Calculated properties

r2SCAN+U, of the electrons alone, at long wavelengths run on Sr₂GaNbO₆ [No. 87] finished: refractive index = 2.096, birefringence = 0.010
r²SCAN run on Sc₂Cu₃Al₅ [No. 36] finished: resistivity at 300 K = 28.6 μΩ cm
the Boltzmann equation for a metal (on r2SCAN's electron-phonon coupling, with PBEsol's spin-orbit correction) run on Y₂AuTe [No. 63] finished: mean free path of electrons at 300 K in r2SCAN, with any correction for spin-orbit coupling = 4.9 nm, phonon-limited resistivity at 300 K = 63.18 μΩ cm, resistivity at 300 K of a square wire 8 nm wide in r2SCAN, with any correction for spin-orbit coupling = 33.5 μΩ cm, Drude lifetime of the electrons at 300 K in r2SCAN, with any correction for spin-orbit coupling = 12.8 fs, ratio of the highest to the lowest resistivity by direction in r2SCAN, with any correction for spin-orbit coupling = 13.52, phonon-limited resistivity at 300 K along the best direction in r2SCAN, with any correction for spin-orbit coupling = 26.57 μΩ cm
the Boltzmann equation for a metal (on r2SCAN's electron-phonon coupling, with PBEsol's spin-orbit correction) run on IrZn [P-6m2] finished: mean free path of electrons at 300 K in r2SCAN, with any correction for spin-orbit coupling = 9.2 nm, phonon-limited resistivity at 300 K in r2SCAN, with any correction for spin-orbit coupling = 10.22 μΩ cm, resistivity at 300 K of a square wire 8 nm wide in r2SCAN, with any correction for spin-orbit coupling = 11.1 μΩ cm, Drude lifetime of the electrons at 300 K in r2SCAN, with any correction for spin-orbit coupling = 10.7 fs, ratio of the highest to the lowest resistivity by direction = 2.81, phonon-limited resistivity at 300 K along the best direction = 5.83 μΩ cm
r2SCAN+rVV10 run on LiNdTi₂O₆ [No. 26] finished: bulk modulus = 151 GPa
Boltzmann equation in r2SCAN run on YScO₂(O₂) [No. 11] finished: share of the lattice thermal conductivity that is tunnelling between modes at 300 K by the Boltzmann equation in r2SCAN = 2.85 %, ratio of the best direction's lattice thermal conductivity to the worst's at 300 K by the Boltzmann equation in r2SCAN = 1.25, lattice thermal conductivity in its worst direction at 300 K by the Boltzmann equation in r2SCAN = 10.65 W/(m K), mean width of the phonons, as a share of their frequency, at 300 K by the Boltzmann equation in r2SCAN = 1.25 %, mean lattice thermal conductivity in r2SCAN at 300 K = 11.72 W/(m K)
Boltzmann equation in r2SCAN+rVV10 run on olivine-type Mg₂SiS₄ finished: share of the lattice thermal conductivity that is tunnelling between modes at 300 K by the Boltzmann equation in r2SCAN = 8.31 %, ratio of the best direction's lattice thermal conductivity to the worst's at 300 K by the Boltzmann equation in r2SCAN = 1.96, lattice thermal conductivity in its worst direction at 300 K by the Boltzmann equation in r2SCAN = 3.71 W/(m K), mean width of the phonons, as a share of their frequency, at 300 K by the Boltzmann equation in r2SCAN = 1.39 %, mean lattice thermal conductivity in r2SCAN with dispersion forces at 300 K = 5.29 W/(m K)
r²SCAN run on Sc₂Cu₅Ga₃ [No. 166] finished: net moment = 0.00 μB per atom